{"compound": "TiV", "space_group": "P4/nmm", "system": "(001) surface, 12.9 Å film", "method": "LDA", "WF [eV]": 3.7}